In$_2$Ga$_2$SnO$_8$ (space group C2/m) by r²SCAN → enthalpy of formation -1.9 eV per atom
Cs$_4$MgAs$_2$ (space group R$\bar{3}$m) by LAK → enthalpy of formation -0.5 eV per atom
MgY$_2$HfO$_6$ (space group R$\bar{3}$) by GGA-PBEsol → enthalpy of formation -3.4 eV per atom
Cu$_2$HgGeSe$_3$Te (space group Ama2) by r²SCAN → enthalpy of formation -0.2 eV per atom
cubic inverse perovskite Sr$_3$SiO by HSE06 → enthalpy of formation -1.4 eV per atom
RbRhS$_2$ (space group R$\bar{3}$m) by RPA@r²SCAN (remark: doubtful: it includes the strain energy of another functional's geometry) → enthalpy of formation -0.9 eV per atom
MnAuCoGe (space group F$\bar{4}$3m) by r²SCAN-L → enthalpy of formation 0.1 eV per atom
Zr4CoSe8 (space group C2/m) by r²SCAN → enthalpy of formation -1.4 eV per atom
Cu2MgSiSSe3 (space group Cm) by PET-OMat-S (machine-learned potential) → enthalpy of formation -0.6 eV per atom
ScMnPd6 (space group P4/mmm) by LDA → enthalpy of formation -0.5 eV per atom
Mn$_5$Fe$_2$Co$_3$ (space group P4/mmm) by PET-OMat-S (machine-learned potential) → enthalpy of formation 0.0 eV per atom
In$_2$Ge$_2$O$_5$ (space group P$\bar{3}$m1) by LDA → enthalpy of formation -1.3 eV per atom